DFT (r2SCAN) predicts that iridium on a lattice site (IrC) in cubic diamond (carbon) (spin state with total moment 0 μB for defect charge +1 and 1 μB for defect charge 0) (remark: such energies were too low in their lab check) has a vertical emission energy if radiative (electron capture at charge +1) of 1.41 eV, a vertical photoionization energy (electron release from charge 0) of 1.96 eV, a vertical emission energy if radiative (hole capture at charge 0) of 2.40 eV and a vertical photoionization energy (hole release from charge +1) of 2.95 eV.
DD-r²SCAN gives In on Hf's site next to interstitial H in monoclinic HfO2 (P21/c) (net spin 0 μB at charge 0 and 1 μB at charge -1) (remark: one charge is never the lowest (negative U); the host also self-traps holes; such values missed their lab check) a vertical emission energy if radiative (hole capture at charge -1) of 5.01 eV.
DD-r²SCAN gives the lanthanum–vacancy complex (LaZr–VO) in ordered Hf$_{0.5}$Zr$_{0.5}$O$_2$ (Pc) (at an O site coordinated by 1 Hf and 2 Zr (mean distance 2.11 Å), magnetic moment 0 μB in charge state +1 and 1 μB in charge state 0) (remark: such values missed their lab check) a vertical emission energy if radiative (electron capture at charge +1) of 0.89 eV and a vertical photoionization energy (electron release from charge 0) of 3.19 eV.
DFT (r2SCAN) predicts that a niobium-on-zirconium substitution (NbZr) in monoclinic zirconium oxide (P2$_1$/c) (spin state with total moment 1 μB for defect charge 0 and 2 μB for defect charge -1) (remark: the host also self-traps holes; such energies were too low in their lab check) has a vertical emission energy if radiative (hole capture at charge -1) of 2.97 eV.
DFT (r2SCAN) gives Mg on Ga's site next to a vacancy of Ga in β-Ga2O3 (C2/m) (on the Ga site with 4 O neighbours at a mean 1.84 Å and the Ga site with 6 O neighbours at a mean 2.00 Å, net spin 2 μB at charge -2 and 1 μB at charge -3, in a metastable form at charge -3) (remark: the pair isn't bound at some charges; the host also self-traps holes; its two charges lie on unlike sites; such energies were too low in their lab check) a vertical emission energy if radiative (hole capture at charge -3) of 0.82 eV and a vertical photoionization energy (hole release from charge -2) of 2.76 eV.
DD-r²SCAN gives the tin–hydrogen complex (Sn$_\text{Si}$–H$_\text{i}$) in alpha-quartz silicon dioxide (spin state with total moment 1 μB for defect charge 0 and 0 μB for defect charge -1) (remark: it has rearranged away from the named sites; such values missed their lab check) a vertical emission energy if radiative (electron capture at charge 0) of 2.41 eV, a vertical photoionization energy (electron release from charge -1) of 5.93 eV, a vertical emission energy if radiative (hole capture at charge -1) of 4.65 eV and a vertical photoionization energy (hole release from charge 0) of 8.17 eV.
HISS predicts that Al on Si's site next to a vacancy of Si in 4H-SiC (P63mc) (on the hexagonal site of Si and the quasi-cubic site of Si, net spin 3 μB at charge -2 and 2 μB at charge -3) (remark: the spin is unsure; the pair isn't bound at some charges; such values missed their lab check) has a vertical emission energy if radiative (electron capture at charge -2) of 0.19 eV, a vertical photoionization energy (electron release from charge -3) of 1.02 eV, a vertical emission energy if radiative (hole capture at charge -3) of 2.66 eV and a vertical photoionization energy (hole release from charge -2) of 3.49 eV.
hybrid DFT (HSE06) predicts that N on O's site in α-Al2O3 (R-3c) (net spin 1 μB at charge 0 and 0 μB at charge -1) (remark: such energies were too low in their lab check) has a vertical emission energy if radiative (electron capture at charge 0) of 3.67 eV, a vertical photoionization energy (electron release from charge -1) of 6.66 eV, a vertical emission energy if radiative (hole capture at charge -1) of 1.46 eV and a vertical photoionization energy (hole release from charge 0) of 4.45 eV.
HISS gives the beryllium–vacancy complex (BeGa–VGa) in gallium(III) nitride (GaN) (spin magnetic moments of 3 and 2 μB in charge states -1 and -2, respectively, metastable in charge state -2) (remark: the spin is unsure; such values missed their lab check) a vertical emission energy if radiative (electron capture at charge -1) of 1.15 eV, a vertical photoionization energy (electron release from charge -2) of 2.57 eV, a vertical emission energy if radiative (hole capture at charge -2) of 1.49 eV and a vertical photoionization energy (hole release from charge -1) of 2.91 eV.
HISS predicts that Ni on La's site in hexagonal La2O3 (P-3m1) (net spin 2 μB at charge -1 and 1 μB at charge -2, in a metastable form at charge -1) (remark: it has rearranged away from the named sites; such values missed their lab check) has a vertical emission energy if radiative (electron capture at charge -1) of 0.79 eV and a vertical photoionization energy (electron release from charge -2) of 3.32 eV.
HISS gives an osmium-on-aluminum substitution (OsAl) in aluminium nitride (AlN) (spin state with total moment 2 μB for defect charge +3 and 1 μB for defect charge +2) (remark: such values missed their lab check) a vertical emission energy if radiative (electron capture at charge +3) of 5.08 eV, a vertical photoionization energy (electron release from charge +2) of 6.62 eV and a vertical photoionization energy (hole release from charge +3) of 1.54 eV.
HISS predicts that a phosphorus-on-oxygen substitution (PO) in zinc(II) oxide (ZnO) (spin state with total moment 1 μB for defect charge +2 and 0 μB for defect charge +1) (remark: one charge is never the lowest (negative U); such values missed their lab check) has a vertical emission energy if radiative (electron capture at charge +2) of 0.83 eV, a vertical photoionization energy (electron release from charge +1) of 2.80 eV, a vertical emission energy if radiative (hole capture at charge +1) of 0.66 eV and a vertical photoionization energy (hole release from charge +2) of 2.63 eV.